Calculated properties

Task: estimate the DFT-r2SCAN result for As on Si's site with added H near the interface of SiO2 on Si0.75Ge0.25(001) strained to Si (3.5 Å into the Si0.75Ge0.25 from interface 1) (remark: one site in one model; one charge is only metastable; the passivant doesn't stay bonded at the defect; its depth differs with its charge; the same calculation in HSE06 missed its lab check).
Answer: +1/0 trap level above the Si0.75Ge0.25 valence band edge -0.27 eV